DFT results

ZrNi2 [Fd-3m], Pt substituting for Ni, 1 in 16 by DFT-PBEsol → density of states N(E) averaged over approximately EF ± 0.4 eV 1.016 states/eV per atom
Y2Sc4AlGaN8 [P1, #1] by SCAN (remark: doubtful: it includes the strain energy of another functional's geometry) → ΔHf -1.71 eV/atom
FePtGeSi [P21] by DFT-PBE (remark: doubtful) → bulk modulus K 99 GPa
platinum disulfide [P-3m1, #164], two-dimensional structure, 3 layers by PBE+D3(BJ) → CBM depth below vacuum 4.81 eV
MnFe5Se6 [P-3m1, #164], In atom occupying a Fe lattice site (site 2 of 3), 6.67% In by DFT (LDA) (remark: doubtful) → density of states N(E) averaged over approximately EF ± 0.4 eV 0.967 states/eV per atom, near-EF spin polarization -20.37 %, net spin magnetisation per cell 23.55 Bohr magnetons, maximum spin magnetic moment on a single atom 3.025 Bohr magnetons
HfN [P63/mmc], (10-10) surface, 10.9 Å film by DFT-PBE → density of states N(E) averaged over approximately EF ± 0.2 eV 0.387 states/eV per atom
Ga4TeSe3 [P2/m], sheet, 1 layer by DFT (LDA) (remark: doubtful: it includes the strain energy of another functional's geometry) → ΔHf -0.44 eV/atom
Hf2Au, (110) film, about 9 Å thick, with Cd for the outermost Au by optB88-vdW → density of states N(E) averaged over approximately EF ± 0.2 eV 1.291 states/eV per atom
β-FeB [Pnma], (001) surface, 8.0 Å film by DFT-PBE → magnetic moment per atom 0.87 μB/atom
ordered Hg0.5Zn0.5Te [R3m, #160] by r²SCANh → calculated largest eigenvalue gap in the neighborhood of the Fermi level 1.028 eV, calculated electronic gap between occupied and empty levels 1.028 eV
ordered ZnTe0.75S0.25 [P-43m, #215] by DFT-PBEsol (remark: doubtful) → mean electronic dielectric constant ε∞ 8.609
GeSiO4 [I41md], (110) surface, 6.5 Å film by DFT-PBEsol → calculated electronic band gap 2.93 eV
W3HfS8 [P-6m2, #187] by GFN1-xTB (tight binding) → density of states N(E) averaged over approximately EF ± 0.4 eV 0.197 states/eV per atom
MgCd2S3 [P63mc, #186], Hg atom occupying a Cd lattice site (site 2 of 2), 1 in 12 by DFT-PBEsol (remark: doubtful: it includes the strain energy of another functional's geometry) → energy of substitution 0.76 eV
ordered PtS0.5Se1.5 [P3m1, #156], neutral vacancy on the Se sublattice (site 2 of 3), 24-atom cell, from the pure elements by DFT (LDA) (remark: doubtful: it includes the strain energy of another functional's geometry) → E_f 2.10 eV
NaAgSc2Te2Se2 [P4/mmm, #123], Ni atom occupying an Ag lattice site, 1 in 4 by DFT-PBE → energy of substitution 0.15 eV